Simulation summary

Task: estimate the HISS result for the (010) surface of YScInN3 in Pmmn (4.7 Å film) (remark: doubtful: it includes the strain energy of another functional's geometry).
Answer: γ_surf 1.03 J/m²